DFT results

According to RPBE on r²SCAN geometries, dissolved Cd in ZrC (space group Fm-3m) (rich limits set by the pure elements or spontaneous vacancies, ignoring other compounds) (remark: the same calculation in r2SCAN missed its lab check) has a Q (V_C mechanism, equilibrium, Zr-rich, from the most stable site) of 3.01 eV and an equilibrium activation energy for diffusion by the C vacancy mechanism, relative to its most stable site (C-rich limit) of 3.99 eV.